First-principles data

B$_4$P$_2$NSb (space group P-4m2) was studied in DFT-PBEsol, where its near-Fermi-level density of states (DOS, window half-width ≈ 0.2 eV) equals 0.083 states/eV per atom.

Within r2SCAN+SOC, VSi$_4$C$_5$ (space group P3m1) is found to have a near-Fermi-level density of states (DOS, window half-width ≈ 0.2 eV) of 0.120 states/eV per atom, a maximum atom-resolved spin moment of 0.877 μ_B and a maximum absolute local orbital moment of 0.014 μ_B.

Within DFT-HSE06, wakefieldite (YVO$_4$) ([001], [100] shear strain component = +3%) is found to have a theoretical band gap E$_g$ of 4.58 eV. When unstrained YVO4 (I41/amd) is measured, the optical gap is 4.0 eV (absorption edge, approximate).

Within DFT-r2SCAN, the Pd-Au-Sn compound PdAu$_4$Sn (space group C2/m) is found to have a V/N of 17.8 A^3/atom.